Calculated properties

crystal & space group & system & functional & E_vac − E_VBM [eV] \\
\hline
alpha-CsHF₂(101) slab & #140 & terminated by half a layer of Cs, with F beneath, from the bulk band edges & r²SCAN & 7.15 \\
GeNTe(001) slab & #12 & Te-terminated, with Ge beneath, from the bulk band edges & HSE & 4.24 \\